DFT results

optB88-vdW//rev-vdW-DF2 predicts that the bond scission of adsorbed PF₃ that gives PF₂* and F* on ruthenium (0001) (remark: the same calculation in rev-vdW-DF2 missed its lab check) has an activation energy (Ea) relative to the adsorbed reactant state of 0.94 eV and an Ea,app (from the gas-phase reactant) of -0.86 eV.